C2/c GdNbO4(010) on I4/mmm CaO2(001), fit 2 by r2SCAN+rVV10 → interfacial work of separation 0.699 J/m², minimum interfacial distance 2.33 angstrom, interface dipole barrier 0.00956 eV
Y3GaO6(110) (Cmc21) on a MgF2(101) (P42/mnm) substrate by r2SCAN+rVV10 → interfacial work of separation 0.729 J/m², minimum interfacial distance 2.06 angstrom, interface dipole barrier -0.700 eV
Al(111) (Fm-3m) on an AlSb(110) (F-43m) substrate by r2SCAN+rVV10 (remark: this method failed a lab check: work of separation) → interfacial work of separation 0.894 J/m²
Fm-3m K2PtCl6(111) on P63/mmc MoTe2(0001) by r2SCAN+rVV10 → interfacial work of separation 0.269 J/m², minimum interfacial distance 3.76 angstrom, interface dipole barrier 0.176 eV
Ba3P2O8(0001) (R-3m) on a BaTiO3(100) (Amm2) substrate by r2SCAN+rVV10 → interfacial work of separation 0.729 J/m², minimum interfacial distance 2.09 angstrom, interface dipole barrier -2.93 eV
WSi2(001) (I4/mmm) on a SrSi6N8(100) (Imm2) substrate by r2SCAN+rVV10 (remark: this method failed a lab check: work of separation) → interfacial work of separation 2.37 J/m²
BaS3(101) (P-421m) on a CuInSe2(101) (I-42d) substrate by r2SCAN+rVV10 → interfacial work of separation 0.461 J/m², minimum interfacial distance 2.21 angstrom, interface dipole barrier -0.982 eV
InTe(110) (Fm-3m) on a CuAl(11-2) (C2/m) substrate by r2SCAN+rVV10 → interfacial work of separation 1.32 J/m², minimum interfacial distance 2.50 angstrom, V_CPD -0.185 eV
Bi3Se4(0001) (R-3m) on a NiSi(111) (Pnma) substrate by r2SCAN+rVV10 → interfacial work of separation 1.48 J/m², minimum interfacial distance 2.29 angstrom, V_CPD 0.158 eV
VN(100) (Fm-3m) on a TiO2(110) (P42/mnm) substrate by r2SCAN+rVV10 (remark: this method failed a lab check: work of separation) → interfacial work of separation 1.01 J/m²
GaAs(100) (F-43m) on a NdS2(100) (P21/c) substrate by r2SCAN+rVV10 → interfacial work of separation 1.01 J/m², minimum interfacial distance 2.55 angstrom, interface dipole barrier 0.0532 eV
Li3As(0001) (P63/mmc) on an InP(111)B (F-43m) substrate by r2SCAN+rVV10 → interfacial work of separation 1.35 J/m², minimum interfacial distance 2.60 angstrom, interface dipole barrier -1.35 eV
Ag(111) (Fm-3m) on a NaTmS2(0001) (R-3m) substrate by r2SCAN+rVV10 (remark: this method failed a lab check: work of separation) → interfacial work of separation 0.424 J/m²
Co2FeAl(110) (Fm-3m) on a RuB2(110) (Pmmn) substrate by r2SCAN+rVV10 → interfacial work of separation 4.53 J/m², minimum interfacial distance 2.09 angstrom, V_CPD -0.588 eV
R-3m RbPrSe2(0001) on R-3m RbLaS2(0001), fit 2 by r2SCAN+rVV10 → interfacial work of separation 1.14 J/m², minimum interfacial distance 3.36 angstrom, interface dipole barrier 0.0803 eV
NbIr(100) (P4/mmm) on a V3Si(100) (Pm-3n) substrate, coincidence cell 2 by r2SCAN+rVV10 → interfacial work of separation 5.15 J/m², minimum interfacial distance 2.28 angstrom, V_CPD 0.823 eV
Li(100) (Im-3m) on a CaTa4O11(11-22) (P6322) substrate by r2SCAN+rVV10 (remark: this method failed a lab check: work of separation) → interfacial work of separation 1.55 J/m²
Tl2PtCl6(100) (Fm-3m) on a SnO2(100) (P42/mnm) substrate, coincidence cell 2 by r2SCAN+rVV10 → interfacial work of separation 0.201 J/m², minimum interfacial distance 2.78 angstrom, interface dipole barrier -0.137 eV
R-3m NaLuS2(0001) on R-3m YOF(0001) by r2SCAN+rVV10 → interfacial work of separation 0.457 J/m², minimum interfacial distance 2.44 angstrom, interface dipole barrier -1.26 eV
Pd4S(110) (P-421c) on a TiN(100) (Fm-3m) substrate by r2SCAN+rVV10 → interfacial work of separation 2.30 J/m², minimum interfacial distance 2.07 angstrom, V_CPD 2.08 eV
Ca2Si(001) (Pnma) on a RbNdO2(10-14) (R-3m) substrate by r2SCAN+rVV10 → interfacial work of separation 0.739 J/m², minimum interfacial distance 2.24 angstrom, interface dipole barrier 1.34 eV
Pm-3n Nb3Au(100) on Pnma CaTiO3(010) by r2SCAN+rVV10 (remark: this method failed a lab check: work of separation) → interfacial work of separation 3.11 J/m²
Fd-3m Ge(110) on Ia-3 La2O3(110) by r2SCAN+rVV10 → interfacial work of separation 1.41 J/m², minimum interfacial distance 1.84 angstrom, interface dipole barrier 2.35 eV
BaSrTi2O6(100) (I4mm) [perovskite (110)] on a La2Hf2O7(110) (Fd-3m) substrate by r2SCAN+rVV10 → interfacial work of separation 0.813 J/m², minimum interfacial distance 1.91 angstrom, interface dipole barrier 1.09 eV